Calculated properties

Calculations on Mo2CrMn3 (space group R-3m) with PBEsol yield an average DOS within approximately ±0.4 eV of the Fermi level of 1.329 states/eV per atom.

Calculations on a neutral Ga-on-La antisite defect (GaLa) in LaZr2Ga2 (space group I4/mmm) (25-atom host supercell, chemical potentials taken from the elemental phases) with HSE06 (remark: doubtful: it includes the strain energy of another functional's geometry) yield a defect formation energy of 3.28 eV.

With SOGGA, we obtain for Sr substituting for Ca (SrCa) in CaMg3 (space group P6_3/mmc) (1 out of 12) a substitution energy of 0.20 eV.

Calculations on La substituting for Sc (LaSc) in KNa2ScBr6 (space group R3) (1 out of 4) with HSE06 yield a computed largest energy gap near the Fermi level of 4.844 eV and a computed gap between the highest occupied and lowest unoccupied levels of 4.844 eV.